Calculated properties

hexagonal Os$_{3}$GdB$_{2}$ [P6/mmm] | r²SCAN | maximum local moment m$_{max}$: 7.08 μB | J$_{s}$: 0.97 T | absolute spin polarisation at the Fermi level: 5 % | energy advantage of parallel spin alignment over the best alternative arrangement: 15 meV per magnetic atom
monoclinic PtS$_{2}$ [P2$_{1}$/c], gap: HSE06, wavelength: 1550, thickness: 500 | PBE with spin-orbit coupling, by independent particles and with the shift to HSE06's gap, at long wavelengths | index of refraction n(λ → ∞) at the independent-particle level with spin-orbit effects: 3.08 | long-wavelength birefringence in the independent-particle approximation with spin-orbit coupling: 0.870
tetragonal Pb$_{6}$BaNa [P4/mmm] | r²SCAN+rVV10 | E$_{f}$: -0.3 eV/atom
rhombohedral HgSrO$_{2}$ [R$\bar{3}$m] | r²SCAN+rVV10 | E$_{f}$: -1.9 eV/atom
cubic Co$_{2}$FeV [Fm$\bar{3}$m] | r²SCAN | maximum local moment m$_{max}$: 3.13 μB | J$_{s}$: 1.64 T | absolute spin polarisation at the Fermi level: 41 % | energy advantage of parallel spin alignment over the best alternative arrangement: 119 meV per magnetic atom
FeWN2 [P63/mmc] | r²SCAN+rVV10 | calculated bandgap: 0.0 eV
nickeline (NiAs) [P6$_{3}$/mmc] | r²SCAN | bulk elastic modulus: 149 GPa
tetragonal ZnAgF$_{3}$ [P4/mmm], NSP calculation | r²SCAN+U | density: 6.23 g/cm^3
CsHSO4 [P21] | r²SCAN | density: 3.32 g/cm^3 | decomposition energy (negative if stable): -25 meV atom⁻¹ | E$_{coh}$ per atom: 4.15 eV/atom; vs experiment: CsHSO4 (P21/c): density 3.352 g/cm³ (289 K)
triclinic Cr$_{5}$F$_{12}$ [P$\bar{1}$] | r²SCAN | E$_{f}$: -2.8 eV/atom
monoclinic ReCrNa$_{2}$O$_{6}$ [P2$_{1}$/c] | r²SCAN+U | maximum local moment m$_{max}$: 2.25 μB | J$_{s}$: 0.00 T | energy advantage of parallel spin alignment over the best alternative arrangement: -69 meV per magnetic atom
orthorhombic HgAgSI [I2$_{1}$2$_{1}$2$_{1}$] | r²SCAN | magnetization M: 0.0 μ_B/atom